Task: estimate the r2SCAN with HSE06 band edges result for V_{As} in scheelite-type lanthanum orthoarsenate (remark: further charges may be stable).
Answer: number of unpaired electrons per defect of charge +3 2, number of unpaired electrons per defect of charge +2 1, number of unpaired electrons per defect of charge +1 0.00, number of unpaired electrons per defect of charge 0 1, number of unpaired electrons per defect of charge -2 1 and number of unpaired electrons per defect of charge -5 0.00

Q: What does r2SCAN with HSE06 band edges give for Li_{Cd} in ordered Cd₀.₂₅Zn₀.₇₅O in Pmn2₁ (remark: further charges may be stable)?
A: The number of unpaired electrons per defect of charge 0 is 1 and the number of unpaired electrons per defect of charge -1 is 0.00.

Task: estimate the r2SCAN with HSE06 band edges result for Oᵢ in H₃LiO₅S in Pna2₁.
Answer: number of unpaired electrons per defect of charge +2 0.00, number of unpaired electrons per defect of charge +1 1, number of unpaired electrons per defect of charge 0 0.00, number of unpaired electrons per defect of charge -1 1 and number of unpaired electrons per defect of charge -2 0.00

Q: What does r2SCAN with HSE06 band edges give for Bi on Ba's site in Ba3Bi2(PO4)4 in C2/c (site 4e at 0 0.05 0.25)?
A: The number of unpaired electrons per defect of charge +1 is 0.00, the number of unpaired electrons per defect of charge 0 is 1 and the number of unpaired electrons per defect of charge -1 is 0.00.

Q: What does r2SCAN with HSE06 band edges give for V_{Al} in Al₂Ge₂O₇ in C2/c (remark: further charges may be stable)?
A: The number of unpaired electrons per defect of charge +2 is 1, the number of unpaired electrons per defect of charge +1 is 2, the number of unpaired electrons per defect of charge -1 is 2, the number of unpaired electrons per defect of charge -2 is 1 and the number of unpaired electrons per defect of charge -3 is 0.00.

Task: estimate the r2SCAN with HSE06 band edges result for Hᵢ in magnesium pyrovanadate (Mg₂V₂O₇) in P1̄ (remark: further charges may be stable).
Answer: number of unpaired electrons per defect of charge +1 0.00, number of unpaired electrons per defect of charge 0 1 and number of unpaired electrons per defect of charge -1 2

Q: What does r2SCAN with HSE06 band edges give for Rh_{Hf} in ferroelectric orthorhombic hafnium(IV) oxide (remark: further charges may be stable)?
A: The number of unpaired electrons per defect of charge +2 is 3, the number of unpaired electrons per defect of charge +1 is 2, the number of unpaired electrons per defect of charge 0 is 1, the number of unpaired electrons per defect of charge -1 is 0.00, the number of unpaired electrons per defect of charge -2 is 1 and the number of unpaired electrons per defect of charge -3 is 0.00.

Task: estimate the r2SCAN with HSE06 band edges result for V_{S} in ordered Mg₀.₂Zn₀.₈S in P3m1 (position 1a, x/a = 0, y/b = 0, z/c = 0.13).
Answer: number of unpaired electrons per defect of charge +2 0.00, number of unpaired electrons per defect of charge 0 0.00, number of unpaired electrons per defect of charge -1 1 and number of unpaired electrons per defect of charge -2 0.00

Q: What does r2SCAN with HSE06 band edges give for Hᵢ in ordered Mg₀.₇₅Zn₀.₂₅O in Pmmm?
A: The number of unpaired electrons per defect of charge +1 is 0.00, the number of unpaired electrons per defect of charge 0 is 1 and the number of unpaired electrons per defect of charge -1 is 0.00.

Task: estimate the r2SCAN with HSE06 band edges result for Nᵢ in AsMg₂N₃ in Cmc2₁ (remark: further charges may be stable).
Answer: number of unpaired electrons per defect of charge +3 0.00, number of unpaired electrons per defect of charge +2 1, number of unpaired electrons per defect of charge +1 0.00, number of unpaired electrons per defect of charge 0 1 and number of unpaired electrons per defect of charge -1 0.00

Task: estimate the r2SCAN with HSE06 band edges result for F_{O} in GaGeO₃ in P3̄1m.
Answer: number of unpaired electrons per defect of charge +1 0.00, number of unpaired electrons per defect of charge 0 1 and number of unpaired electrons per defect of charge -1 0.00

Q: What does r2SCAN+rVV10 with HSE06 band edges give for Agᵢ in silver mercuric iodide (Ag₂HgI₄) in P4̄2m?
A: The number of unpaired electrons per defect of charge +1 is 0.00, the number of unpaired electrons per defect of charge 0 is 1 and the number of unpaired electrons per defect of charge -1 is 0.00.

Task: estimate the r2SCAN with HSE06 band edges result for V_{O} in bismuth tantalum oxide BiTa₃O₉ in P2₁/m (at (0.09, 0.25, 0.98) on a 2e lattice site) (remark: further charges may be stable; By its imaginary polar vibration the perfect crystal would distort at 0 K, and these numbers are for the undistorted form).
Answer: number of unpaired electrons per defect of charge +2 0.00 and number of unpaired electrons per defect of charge +1 1

Task: estimate the r2SCAN with HSE06 band edges result for C_{N} in chalcopyrite Ga₀.₅Al₀.₅N.
Answer: number of unpaired electrons per defect of charge +1 2, number of unpaired electrons per defect of charge 0 1 and number of unpaired electrons per defect of charge -1 0.00

Task: estimate the r2SCAN+rVV10 with HSE06 band edges result for Cr on Bi's site in rhombohedral Bi2Te3 in R-3m.
Answer: number of unpaired electrons per defect of charge 0 3 and number of unpaired electrons per defect of charge -1 4

Task: estimate the r2SCAN with HSE06 band edges result for Oᵢ in rhombohedral perovskite AlBiO₃ (remark: further charges may be stable).
Answer: number of unpaired electrons per defect of charge +1 1, number of unpaired electrons per defect of charge 0 0.00 and number of unpaired electrons per defect of charge -2 0.00